Calculated properties

SiBr₃Cl + HCl → SiBr₂Cl₂ + HBr (gas-phase protonolysis) / PW6B95-D3(BJ)//ωB97X-D3(BJ) (remark: the same calculation in ωB97M-V missed its lab check on activation energies) / activation enthalpy at 298 K (from separated reactants, singlet path): 154.2 kJ/mol
the gas-phase abstraction SiH(CH3)3 + Cl → Si(CH3)3 + HCl / PBE0-D3(BJ)//ωB97X-D3(BJ) (remark: the same calculation in ωB97M-V missed its lab check on activation energies; the saddle lies below the separated products) / activation enthalpy at 298 K (from separated reactants, doublet path): -84.0 kJ/mol
gas-phase protolysis SiH3N(CH3)2 + CH3CH(CH3)OH → SiH2(N(CH3)2)(OCH(CH3)2) + H2 / PW6B95-D3(BJ)//ωB97X-D3(BJ) (remark: the same calculation in ωB97M-V missed its lab check on activation energies) / activation enthalpy at 298 K (from separated reactants, singlet path): 106.4 kJ/mol
the gas-phase protolysis RuF5 + CH3OH → Ru(CH3O)F4 + HF / PW6B95-D3(BJ)//ωB97X-D3(BJ) (remark: the same calculation in ωB97M-V missed its lab check on activation energies; the saddle lies below the separated products) / activation enthalpy at 298 K (from separated reactants, quartet path): -86.4 kJ/mol
gas-phase protolysis Pt(MeCp)(CH3)(NH2)2 + NH3 → Pt(MeCp)(NH2)3 + CH4 / PW6B95-D3(BJ)//ωB97X-D3(BJ) (remark: the same calculation in ωB97M-V missed its lab check on activation energies) / activation enthalpy at 298 K (from separated reactants, singlet path): 200.1 kJ/mol
the gas-phase abstraction AlH(CH3)2 + CF3 → Al(CH3)2 + CHF3 / CCSD(T)//ωB97X-D3(BJ) (remark: the same calculation in ωB97M-V missed its lab check on activation energies) / activation enthalpy at 298 K (from separated reactants, doublet path): 8.9 kJ/mol
MoBr₄ + HCl → MoBr₃Cl + HBr (gas-phase protonolysis) / r2SCAN-D4//ωB97X-D3(BJ) (remark: the same calculation in ωB97M-V missed its lab check on activation energies; part of the path wasn't followed, so the barrier may be higher) / activation enthalpy at 298 K (from separated reactants, triplet path): 57.9 kJ/mol
gas-phase protolysis Ru(acac)2(CO)2 + H2O2 → Ru(acac)(OOH)(CO)2 + Hacac, Hacac: acetylacetone (enol), acac: acetylacetonate / ωB97M-V//ωB97X-D3(BJ) (remark: this method missed its lab check on activation energies; the saddle lies below the separated products; part of the path wasn't followed, so the barrier may be higher) / activation enthalpy at 298 K (from separated reactants, singlet path): 23.4 kJ/mol